Task: estimate the result of a mean-field microkinetic model on optB88-vdW//rev-vdW-DF2 (worse than guessing on published processes) for thermal ALD of CoSi2 on Co/Si-terminated CoSi2(110) from CoCp(CO)2, then Si2Cl6, then H2 (doses: 10 Pa for 2 s then 100 Pa for 10 s then 100 Pa for 10 s, with 5 s purges) (remark: this model missed its lab check; the precursor already loosens a ligand as it lands; the model has no sink for the precursor's carbon, so any that stays limits growth; self-limited growth, off the film's composition, with solid C favoured; not yet steady).
Answer: net Co GPC at 300 °C 1.7 atoms/nm² and net Si GPC at 300 °C 0.00 atoms/nm²